crystal  space group  system  functional  remark  result
Co4 Ga5 Rh1 (110)  P4/mmm, tetragonal  film 6.1 angstroms in thickness  PBEsol+DMFT  -  largest screened d-shell local moment in the paramagnetic phase 0.362 μB; largest instantaneous d-electron local moment 1.450 μB; effective mass enhancement 1.637
Co5 Ge1 Mn6  Cmmm, orthorhombic  -  GGA-PBEsol  without LO-TO splitting  highest Γ-point phonon frequency 316 1/cm
Zr4S2Se5Te  P3m1  -  GFN1-xTB (tight binding)  -  electronic density of states near the Fermi level (within about 0.4 eV) 0.945 states/eV per atom
Cu1 Ga2 Sc1  Cmcm, orthorhombic  -  HSE  doubtful: it includes the strain energy of another functional's geometry  formation energy per atom -0.52 eV atom⁻¹
Ge1 Mg4 Rh2 Sn1 (11-20)  P-6m2, hexagonal  film 4.4 angstroms in thickness  r²SCAN  -  mean nearest-neighbor separation 2.625 Å; film thickness (nucleus to nucleus) 3.126 Å; shortest interatomic distance 2.328 Å
Au5Cu3  P4/mmm  Ag substituting for Cu (site 1 of 2), 16.7% Ag  LDA  -  electronic density of states near the Fermi level (within about 0.4 eV) 0.296 states/eV per atom
Nb1 W1  P4/nmm, tetragonal  -  MS1  -  electronic density of states near the Fermi level (within about 0.2 eV) 0.599 states/eV per atom
Co1 Mo1 Ni2  I4/mmm, tetragonal  neutral cobalt on the nickel site (Co_Ni), 36-atom supercell, referenced to the pure elements  GGA-PBEsol  -  ΔE_f 0.22 eV